Computed values

crystal; space group; method; remark; E_form [eV atom⁻¹]
Cu3AuIn8; P422, no. 89; HSE06 hybrid DFT; -; -0.1
Mg2Cd2S3Se; Cm; PBEsol+D3(BJ); doubtful: it includes the strain energy of another functional's geometry; -1.0
monoclinic BaIrO3; C2/m; r2SCAN meta-GGA; -; -1.8
CaNd2Ni4Ga2; C2/m; DFT (PBEsol); -; -0.5